Simulation summary

NbS2 [R-3m], at 1 GPa by HSE06+D3(BJ) → calculated energy band gap 0.00 eV; vs measured: NbS2 (phase not stated) at ambient pressure: band gap 0 eV (a metal, no gap)
Ni4Ag [Immm] by PBEsol (remark: doubtful: it relaxed to a cell whose proportions differ from the given one's by over 8%) → volume 11.7 Å^3/atom
PbGe2F6 [C2/m] by PBEsol → volume 16.9 Å^3/atom
In4AlAs4Sb [R3m] by HSE12 → calculated lowest direct bandgap 0.756 eV
TiTa4 [R-3m] by LDA → DOS within ~0.2 eV of EF 1.484 states/eV per atom
ZrTi2Si6 [C222] by PET-MAD-S 1.6 (machine-learned potential) → E_form -0.48 eV per atom
orthorhombic LaTaO4, under uniaxial strain of +2% in the [010] direction, other dimensions fixed by HSE06 → calculated lowest direct bandgap 5.181 eV
MgRhPdGa [F-43m] by BEEF-vdW → DOS within ~0.2 eV of EF 0.447 states/eV per atom, average band velocity magnitude at EF 5.155 10⁵ m/s, ħω_p (directional average) 5.462 eV, orientationally averaged ρλ figure of merit 11.86 10⁻¹⁶ Ω m²
Li2YGaTe4 [I-4] by r2SCAN → volume 33.7 Å^3/atom
MgZn3Se2Te2 [P3m1] by GW (G0W0@HSE06) → calculated energy band gap 1.95 eV
In2AlGaAs2Sb2 [Pm], biaxially strained by -1.5% in the (001) plane by QSGW → calculated energy band gap 0.69 eV
Ga4P2AsSb [I-4] by PET-OMAD-S (machine-learned potential) → E_form -0.29 eV per atom